Calculations on CNC(CH3)NCHO* → CNC(CH3)NCO* + H* on Ir(111) with harmonic transition-state theory on RPBE//rev-vdW-DF2 yield a log10 of the rate constant of the forward reaction in s⁻¹ at 200 °C of 7.1, a log10 of the rate constant of the forward reaction in s⁻¹ at 300 °C of 8.2, a log10 of the rate constant of the forward reaction in s⁻¹ at 400 °C of 8.9 and a log10 k_b (s⁻¹ per site, unit coverages) at 300 °C of 3.9. With r2SCAN, we obtain for a Zn atom (neighbours O at 1.93, 1.95, 2.01 and 2.10 Å; nearest metal Zn at 2.76 Å; 5.08 Å from the defect) at an O vacancy (charge +1; the missing O was bonded to 1 Ga and 3 Zn; nearest metals Ga at 1.9 Å, Zn at 2.2 Å, Zn at 2.3 Å, Zn at 2.5 Å and Zn at 3.5 Å) in a-GaZnO (Ga:Zn = 1:2) (remark: not checked against measurements; a learned potential made the glass; it may ionize in a larger cell; the isotropic part lacks core polarization; this form is never the stable one in HSE06) a zinc-67 isotropic hyperfine constant of 26.2 MHz, a smallest-magnitude principal value of the ⁶⁷Zn hyperfine tensor of 25.1 MHz, a principal value of A(⁶⁷Zn) with the second-largest magnitude of 25.6 MHz and a largest-magnitude principal component of the zinc-67 hyperfine interaction of 27.9 MHz. Calculations on a surface Mo atom (bonded to O and 10 Mo, and to I of the adsorbate; 1.1 Å below the adsorbate-free surface's top heavy atom; one of 4 alike) beside intact adsorbed HfI4 on Mo(110) slab with a p(2×1) array of O adatoms in threefold-coordinated hollows (½ monolayer) (adsorbed at an areal density of 0.89/nm²) with r2SCAN on r2SCAN+rVV10 geometries yield a ground-state partial charge on Mo from Bader analysis of 0.39 e, a Q_Bader of Mo (final state, incl. core-hole charge) of -0.06 e and a difference between the highest and lowest initial-state Mo 3d5/2 shifts of like atoms of 0.22 eV. With RPBE//r2SCAN+rVV10, we obtain for the reaction H(g) + Cl* → HCl(g) (abstraction by a radical) at a surface Si atom on Cl-passivated Si(110) (1.25 nm² surface cell) (remark: not checked against measurements; includes the strain of a crowded layer) a pre-reaction adsorption energy, negative when bound of 0.08 eV, a reaction energy ΔE, separated reactants → separated products of -1.52 eV, a reaction energy excluding product desorption (separated reactants to adsorbed products) of -1.38 eV and an E_des (product) of -0.13 eV. With r2SCAN + a Boltzmann size-effect model, we obtain for D022 Ni3Ta (monocrystalline with (101) top facet, current flow along [010], zero surface specularity) (remark: not checked against measurements; its bulk resistivity comes from a calculation that missed its lab check) a square-wire resistivity at 295 K and 5 nm linewidth of 24.8 μΩ-cm, a square-wire resistivity at 295 K and 10 nm linewidth of 17.4 μΩ-cm and a square-wire resistivity at 295 K and 20 nm linewidth of 13.2 μΩ-cm. Calculations on the reaction Si-O + H2O → Si-OH + H-O of one molecule with one Si-O bond in amorphous organosilicate dielectric (SiCOH) averaging 0.67 methyl groups per silicon atom (simulated as Si27C18O45H54) (arithmetic mean across 3 typical bonds) with rev-vdW-DF2 on r2SCAN+rVV10 geometries (remark: the same calculation in r2SCAN+rVV10 missed its lab check on reaction energies; the glass is a bond-switching model) yield a reaction energy relative to the gas-phase molecule and the pristine glass (negative = exothermic) of 0.05 eV. With detailed balance with unit sticking on r2SCAN+rVV10//rev-vdW-DF2, we obtain for Hdmap adsorbed on Al-terminated θ-CuAl2(001) (Hdmap: 1-dimethylamino-2-propanol) (remark: the same calculation in rev-vdW-DF2 missed its lab check on binding energies) a log10 of the rate constant for desorption in s⁻¹ at 200 °C of 4.5, a log10 of the rate constant for desorption in s⁻¹ at 300 °C of 6.9 and a log10 of the rate constant for desorption in s⁻¹ at 400 °C of 8.6. Calculations on an O atom (bonded to 2 In and 2 Zn; 3.57 Å from the defect) at interstitial H (charge +1; as a hydroxyl; nearest metals In at 2.5 Å, In at 2.7 Å, In at 2.7 Å, In at 2.7 Å and Zn at 2.7 Å) in amorphous phase of In-Ga-Zn-O with 2:2:1 cation stoichiometry with LAK on r2SCAN geometries (remark: such values missed their lab check; a learned potential made the glass; includes a lasting rearrangement of the glass) yield a ¹⁷O quadrupolar coupling constant C_Q of 2.59 MHz.